## TiSi₂ in Cmcm, substitutional niobium impurity at the titanium site, chemical potentials bounded by the elemental phases or spontaneous vacancy formation, competing compounds not considered
RPBE on r2SCAN geometries results
remark: not checked against measurements
dissolution energy of Nb from bulk Nb (Ti-rich): 0.16 eV
dissolution energy of Nb from bulk Nb (Si-rich): -1.21 eV

## isolated H atom on suspended monolayer h-BN with one N monovacancy, landing site on approach from the lower side, the relaxed defect's two faces being inequivalent (one labelled upper)
r2SCAN+rVV10 results
theoretical occupied–unoccupied gap at the Brillouin-zone centre (71-atom periodic sheet): 4.20 eV

## NH₂- and NH-covered beta-phase Si₃N₄(0001) (6.0 and 6.0 per nm², respectively), Si atom (in a molecule with no bond to the surface; bonded to 3 O and C) of intact adsorbed SiPh(OMe)3, adsorbed at a surface density of 0.67 × 10¹⁴ per cm²
PBEsol ΔSCF on r2SCAN+rVV10 geometries results
remark: its lab check passed, but had no case like this
Si 2p3/2 binding energy (referenced to the vacuum level of the adsorbate-free surface, calibrated to one measured line): 106.45 eV
binding energy offset of the silicon 2p3/2 photoemission peak from the substrate's own peak: 1.90 eV

## amorphous InGaZnO_x (In/Ga/Zn molar ratio 1/4/1), O atom (bonded to 1 In and 2 Ga at 1.85 to 2.00 Å), pristine structure from quench run 3
r2SCAN with semicore states results
remark: such values missed their lab check; a learned potential made the glass
¹⁷O C_Q: 5.69 MHz

## Ca₅Hf₄O₁₃ in Cmc2₁
DD-PBE0 on r2SCAN+rVV10 geometries results
theoretical band gap Eg: 6.81 eV

## amorphous In-Ga-Zn oxide (In:Ga:Zn = 2:3:1), In atom (bonded to 5 O; 2.59 Å from the defect) at an O vacancy holding two H (charge 0; as two H on metals; the missing O was bonded to 2 In and 2 Ga; nearest metals Ga at 2.2 Å, In at 2.3 Å, In at 2.4 Å, Ga at 2.5 Å and In at 3.4 Å)
r²SCAN results
remark: not checked against measurements; a learned potential made the glass; with the core hole its sign may differ
In 1s BE shift (initial state only) vs. mean In BE of the defect-free film: -0.45 eV
initial-state indium 1s core-electron binding energy minus that of the same atom without the defect: -0.12 eV

## amorphous Ga-Zn oxide (Ga:Zn = 1:1), Ga atom (bonded to 4 O at 1.79 to 1.89 Å), defect-free, quenched sample 3
LAK on r2SCAN geometries results
remark: such values missed their lab check; a learned potential made the glass
quadrupole interaction constant C_Q of the ⁷¹Ga nucleus: -11.9 MHz

## (2×1)-reconstructed Si₀.₅Ge₀.₅(100) surface with each dimer atom capped by a single hydrogen atom, reaction Si-H* + Sn(NMe2)4 → Si-Sn(NMe2)3* + HNMe2 (ligand exchange on a hydrogen-ended surface), 1.22 nm² simulation cell
rev-vdW-DF2//r2SCAN+rVV10 results
remark: not checked against measurements; one random arrangement of the alloy; the saddle may be that of another motion
activation barrier from the adsorbed state: 0.38 eV
apparent barrier referenced to separated reactants: -0.21 eV
reverse barrier height with respect to the products in their adsorbed state: 0.50 eV

## CuBr(110) slab, reaction Cu(py)* + Br* → Cu vacancy + CuBr(py)(g) (py = pyridine) at a top Cu atom (originally bonded to 3 Br), in-plane supercell area: 1.78 nm2
r2SCAN+rVV10 results
remark: not checked against measurements; the whole slab distorted, so it may not be the real surface
desorption energy of the etching product: 1.83 eV

## amorphous oxide of In and Zn in the atomic ratio 5:1, O atom (bonded to 3 In; to 4 In without the defect; 3.12 Å from the defect) at interstitial H (charge +1; as a hydroxyl; nearest metals In at 2.6 Å, In at 2.8 Å, In at 2.9 Å, In at 2.9 Å and In at 3.1 Å)
LAK on r2SCAN geometries results
remark: such values missed their lab check; a learned potential made the glass
¹⁷O C_Q: -2.18 MHz

## hydroxylated monoclinic HfO2(-111), with 2.3 terminal OH and 2.3 bridging OH per nm², band of the symmetric Hf-O stretch of OH bonded to two Hf (2 modes per cell) at the reacting site before the step O-H* + O-Hf(OH)3* → (O)2Hf(OH)2* + H2O (earlier: HfCl4 binds at O-H and loses Cl as HCl, then H2O replaces the grafted group's Cl with OH, releasing HCl (three times)), 1.3 nm² cell
rev-vdW-DF2 results
remark: not checked against measurements; less sure, as it couples to atoms that were held
IR band intensity per simulation cell (electric field along the surface normal): 4.0 km/mol

## cubic Y₂O₃, substitutional germanium impurity at the yttrium site paired with an yttrium monovacancy, most favourable atomic arrangement for each defect charge
HSE results
remark: not checked against measurements
formation energy change ΔE_form at the VBM for defect charge -2 and a -1.5% hydrostatic change in cell volume: 60 meV
formation energy change ΔE_form at the VBM for defect charge -2 and a +1.5% hydrostatic change in cell volume: -82 meV
change in defect formation energy at -2% biaxial strain in the (001) plane, most favorable orientation, charge state -2, Fermi level at the VBM: -172 meV
change in defect formation energy at +2% biaxial strain in the (001) plane, most favorable orientation, charge state -2, Fermi level at the VBM: -431 meV
change in defect formation energy at -1% strain under uniaxial stress along [110] for charge state -2, most favorable orientation, Fermi level at the VBM: -113 meV
change in defect formation energy at +1% strain under uniaxial stress along [110] for charge state -2, most favorable orientation, Fermi level at the VBM: -168 meV